Computed values

Within DFT-HSE06, a Be–F defect pair (Be(Si)–F(C)) in 4H-SiC (4H polytype, charge 0, spin 1/2, on the hexagonal site of Si and the quasi-cubic site of C, about C1 symmetry, nucleus: Si with 4 C at 1.87 to 1.89 Å, 2.92 Å from the atom with the most spin) (remark: this charge is never the stable one; the isotropic part lacks core polarization) is found to have an isotropic ²⁹Si hyperfine parameter A_iso of -42.7 MHz and an anisotropic ²⁹Si hyperfine constant b (A∥ = a + 2b) of -2.08 MHz.